First-principles data

Task: estimate the PET-MAD-S 1.6 (machine-learned potential) result for PtGe4Se2Te3 (space group Cm).
Answer: ΔH_f -0.09 eV atom⁻¹

Q: What does r2SCAN meta-GGA give for tetragonal tin monophosphide (remark: doubtful: it includes the strain energy of another functional's geometry)?
A: The ΔH_f is -0.01 eV atom⁻¹.